Calculations on wurtzite-stannite Cu2CdGeS4 [Pmn21] with GLLB-SC yield a mh* (harmonic average over directions) of 0.506 m0.
Calculations on stillwellite-type calcium borophosphate with DFT (r2SCAN) yield a mh* (harmonic average over directions) of 1.365 m0.
Calculations on SrGaSiH [P3m1, no. 156] (-1.2% biaxial strain in the (10-10) plane) with MS2 (remark: doubtful) yield a mh* (harmonic average over directions) of 0.622 m0.
Calculations on Li2SrGeSe4 [I-42m, no. 121] (at 0.5 GPa) with DFT (r2SCAN) yield a mh* (harmonic average over directions) of 0.649 m0 and a median optical transition energy E_med of 5.932 eV.
Calculations on Ca5S4Se [C2/m, no. 12] (+0.75% shear strain between [001] and [010]) with DFT (r2SCAN) yield a mh* (harmonic average over directions) of 0.561 m0, an energy relative to the unstrained structure of 0.198 meV/atom and a shear stress of 0.360 GPa.
Calculations on NaInHfF6 [P312, no. 149] with WC yield a mh* (harmonic average over directions) of 1.628 m0.
With MS-B86bl, we obtain for Ba2AuN [R-3m, no. 166] (remark: doubtful) a mh* (harmonic average over directions) of 0.571 m0.
With OFR2, we obtain for C15H7Cl2N4O2 [P2_1/c, no. 14] a mh* (harmonic average over directions) of 1.230 m0.
With TASK, we obtain for C6H4BBrO2 [C2/c, no. 15] (remark: doubtful) a mh* (harmonic average over directions) of 3.319 m0.
Calculations on AgInSe2 [P42/m] (-1% uniaxial strain along [100]) with HLE17 yield a mh* (harmonic average over directions) of 1.607 m0.
With DFT (LDA), we obtain for C2H14F4O5SeZr [P-1, no. 2] (remark: doubtful) a mh* (harmonic average over directions) of 6.264 m0.
Calculations on r-boron nitride (+1.5% shear strain between [1-100] and [11-20]) with SCAN (remark: doubtful) yield a mh* (harmonic average over directions) of 0.924 m0.
With DFT (LDA), we obtain for CsHBr2 [I4/mcm, no. 140] (+2.25% shear strain between [110] and [001]) a mh* (harmonic average over directions) of 0.906 m0, an energy relative to the unstrained structure of 0.296 meV/atom and a shear stress of 0.138 GPa.
With DFT (PBEsol), we obtain for Ga2Se2Te [I41md] (+1% biaxial strain in the (100) plane) a mh* (harmonic average over directions) of 0.382 m0, an energy relative to the unstrained structure of 0.672 meV/atom and a mean biaxial stress (tension positive) of 0.501 GPa.
With LDA+U, we obtain for MgZnO2 [P3m1, no. 156] (-3% uniaxial strain along [11-20]) (remark: doubtful) a mh* (harmonic average over directions) of 0.832 m0.
Calculations on C3H6O [P21/c] (at 1.5 GPa) with DFT (LDA) yield a mh* (harmonic average over directions) of 4.463 m0.
Calculations on SrCdCr2O8 [I-4m2] with DFT (PBEsol) (remark: doubtful) yield a mh* (harmonic average over directions) of 5.392 m0.
With hybrid DFT (HSE06), we obtain for RaAs2O6 [P-31m, no. 162] (+0.8% uniaxial strain along [1-100]) (remark: doubtful) a mh* (harmonic average over directions) of 1.835 m0.
Calculations on sodium hydrogen selenide (NaHSe) [P2_1/m, no. 11] (+1.5% shear strain between [001] and [010]) with DFT (r2SCAN) (remark: doubtful) yield a mh* (harmonic average over directions) of 0.754 m0.
With GLLB-SC, we obtain for Ba3ZnAs2O [P4/mmm, no. 123] a mh* (harmonic average over directions) of 0.385 m0.
Calculations on LiLuNiPb [F-43m, no. 216] with EV93 yield a mh* (harmonic average over directions) of 0.233 m0.
With DFT (PBEsol), we obtain for ScIn3S6 [R-3, no. 148] (-1% biaxial strain in the (10-10) plane) (remark: doubtful) a mh* (harmonic average over directions) of 0.835 m0.
Calculations on Mg2Be3Se4Te [Imm2] with DFT (r2SCAN) yield a mh* (harmonic average over directions) of 0.541 m0.
With DFT (r2SCAN), we obtain for MgPb2SSe2 [Cmc2_1, no. 36] a mh* (harmonic average over directions) of 0.232 m0.
Calculations on Pb2I3Br [P-3m1, no. 164] with DFT (PBEsol) yield a mh* (harmonic average over directions) of 0.691 m0, an elastic stiffness constant C11 of -80.87 GPa, an elastic stiffness constant C12 of 173.5 GPa, an elastic stiffness constant C13 of 6.49 GPa and an elastic stiffness constant C33 of 25.85 GPa.
With r²SCAN+D3(BJ), we obtain for PdO2F2 [P-1] (+0.8% biaxial strain in the (100) plane) (remark: doubtful) a mh* (harmonic average over directions) of 3.439 m0.
With GLLB-SC, we obtain for BeMg3S4 [I-42m, no. 121] (on the lattice of BeCd3S4) a mh* (harmonic average over directions) of 0.771 m0.
Calculations on lithium oxide (Li2O) [Pnma, no. 62] (+3% biaxial strain in the (100) plane, other dimensions held) with GLLB-SC yield a mh* (harmonic average over directions) of 2.332 m0.
Calculations on CoCu3C6N6 [P-31m] (on the lattice of CoAg3C6N6) with MS1 (remark: doubtful) yield a mh* (harmonic average over directions) of 2.140 m0.
With GLLB-SC, we obtain for Se2S [P2_1, no. 4] (-2.4% biaxial strain in the (001) plane) a mh* (harmonic average over directions) of 1.246 m0.
With hybrid DFT (HSE06), we obtain for Sr2MgH6 [P-3m1, no. 164] (+2% uniaxial strain along [11-20]) (remark: doubtful) a mh* (harmonic average over directions) of 0.515 m0.
With HLE16, we obtain for MgHgS2 [P2_1/m, no. 11] (remark: doubtful) a mh* (harmonic average over directions) of 0.830 m0.